| formula | symmetry | case | theory | remark | result |
|---|---|---|---|---|---|
| BN | F-43m | S–C defect pair (S_{N}–C_{N}), Q = +1, S = 1/2, point group ~Cs | r2SCAN on HSE06 geometries | - | spin population summed over all B atoms 0.18 electrons; spin population summed over all C atoms 0.32 electrons; spin population summed over all N atoms 0.42 electrons; spin population summed over all S atoms 0.09 electrons |
| 4H-SiC | - | Be–B defect pair (Be_{Si}–B_{Si}), 4H, charge state 0, S = 1/2, hh configuration on the Si sublattice, approx. C1 symmetry | DD-PBE0 on HSE06 geometries | the cell is far too small for this state | spin population summed over all B atoms 0.00 electrons; spin population summed over all Be atoms 0.02 electrons; spin population summed over all C atoms 0.94 electrons; spin population summed over all Si atoms 0.04 electrons |
| wurtzite GaN | P6_3mc | Be–B defect pair (Be_{Ga}–B_{Ga}), Q = 0, S = 1/2, point group ~Cs | DD-PBE0 on HSE06 geometries | - | spin population summed over all B atoms -0.01 electrons; spin population summed over all Be atoms 0.01 electrons; spin population summed over all Ga atoms 0.00 electrons; spin population summed over all N atoms 1.01 electrons |